Q: What does LAK on r2SCAN geometries give for an H atom (neighbours Ga at 1.69 Å (which has 4 O), In at 1.98 Å (4 O); nearest O at 2.40 and 2.48 Å) at an O vacancy holding one H (charge -1; as H on metal; the missing O was bonded to 1 In, 1 Ga and 1 Zn; nearest metals Ga at 1.7 Å, Zn at 1.7 Å, In at 2.4 Å, Ga at 2.6 Å and In at 2.9 Å) in non-crystalline InGaZnO4 (remark: such values missed their lab check, which had only other elements; a learned potential made the glass; it may ionize in a larger cell; metals trap two of the electrons, and in HSE06 such forms are almost never as stable as charge +1)?
A: The ²H quadrupole coupling C_Q (eQV_zz/h) is 0.074 MHz and the EFG asymmetry parameter η is 0.17.

Task: estimate the HSE06 on r2SCAN geometries result for an H atom (neighbours In at 1.77 Å (which has 3 O), Ga at 1.85 Å (4 O); nearest O at 2.44 and 2.46 Å; H at 2.19 Å) at an O vacancy holding two H (charge 0; as two H on metals; the missing O was bonded to 1 In and 2 Ga; nearest metals In at 1.9 Å, Ga at 2.0 Å, Ga at 2.5 Å, Ga at 3.2 Å and Ga at 3.6 Å) in a-InGaZnO (In:Ga:Zn = 2:3:1) (remark: such values missed their lab check, which had only other elements; a learned potential made the glass; includes a lasting rearrangement of the glass).
Answer: ²H quadrupole coupling C_Q (eQV_zz/h) 0.075 MHz and EFG asymmetry parameter η 0.14

Q: What does DFT-r2SCAN give for an H atom (of a hydroxyl; nearest O at 0.972 and 2.18 Å; its O has Zn at 2.07 Å (which has 4 O), In at 2.18 Å (6 O), In at 2.38 Å (5 O)) at interstitial H (charge -1; as a hydroxyl; nearest metals Zn at 2.5 Å, In at 2.5 Å, Zn at 2.5 Å, Zn at 2.6 Å and In at 2.7 Å) in a-InGaZnO (In:Ga:Zn = 2:1:3) (remark: such values missed their lab check, which had only other elements; a learned potential made the glass; it may ionize in a larger cell; metals trap two of the electrons, and in HSE06 such forms are almost never as stable as charge +1)?
A: The ²H quadrupole coupling C_Q (eQV_zz/h) is 0.277 MHz and the EFG asymmetry parameter η is 0.02.

Task: estimate the HSE06 on r2SCAN geometries result for an H atom (neighbours Ga at 1.73 Å (which has 4 O), Ga at 1.75 Å (3 O); nearest O at 2.48 and 2.58 Å) at an O vacancy holding two H (charge +2; as one H on metal and a hydroxyl; the missing O was bonded to 3 Ga; nearest metals Ga at 1.9 Å, Ga at 2.0 Å, Ga at 2.4 Å, In at 3.3 Å and Ga at 3.3 Å) in a-InGaO (In:Ga = 1:1) (remark: such values missed their lab check, which had only other elements; a learned potential made the glass).
Answer: ²H quadrupole coupling C_Q (eQV_zz/h) 0.079 MHz and EFG asymmetry parameter η 0.16